Computed values

According to PBEsol+D3(BJ), a 2D sheet of BiSbS3 (biaxially strained in plane by +6%) (remark: doubtful) has an ionization energy of 6.22 eV.
At the GGA-PBE level, ordered W0.5Mo0.5 [No. 65] (biaxial ε∥ = +2%, (010) plane) (remark: doubtful) shows an E(ε) − E(0) of 16.81 meV per atom.
At the PBE+U level, CuV2As2O10 [No. 14] shows a lattice constant a of 6.706 angstrom, a cell parameter along the b axis of 7.691 angstrom, a lattice parameter c of 7.388 angstrom and a lattice angle β of the conventional cell of 90.80 °.
According to GFN1-xTB (tight binding), rutile TiO2 [P42/mnm] (+1% biaxial strain in the (001) plane) has a calculated minimum direct band gap of 1.517 eV. As measured, unstrained TiO2 (rutile, P42/mnm) has a smallest direct gap of 3.2 eV.
According to GGA-PBEsol, Si8C3Ge5 [No. 8] (biaxial ε∥ = -1.2%, (001) plane) has a lattice constant a of 23.57 angstrom, a cell parameter along the b axis of 3.473 angstrom, a lattice parameter c of 6.540 angstrom, a theoretical density of 3.890 g/cm^3, a ⟨dNN⟩ of 2.106 angstrom and a shortest C nearest-neighbour distance of 1.857 angstrom.
At the PET-OMat-S+D3(BJ) (machine-learned potential) level, ordered AlTe0.5Se0.25S0.25 [No. 156] (biaxial ε∥ = +1.6%, (0001) plane) shows an E(ε) − E(0) of 4.002 meV per atom and an average in-plane stress (tensile positive) of 1.485 GPa.
At the PBE0 level, ordered Si0.5Sn0.25Ge0.25 [No. 157] (biaxial ε∥ = -1%, (0001) plane) shows a calculated energy band gap of 1.40 eV.
According to PET-MAD-S 1.6 (machine-learned potential), BeY3PS4 [No. 215] (biaxial ε∥ = -1.5%, (001) plane) has a volume per atom of 22.5 Å3/atom.